Calculated properties

GGA-PBE run on HfPtSe4 (P2/m) (remark: doubtful: the gap is so narrow that the bands may be crossed or inverted) finished: calculated smallest direct gap = 0.580 eV
GGA-PBEsol run on OsO3 (Pm-3m) finished: bulk modulus = 250 GPa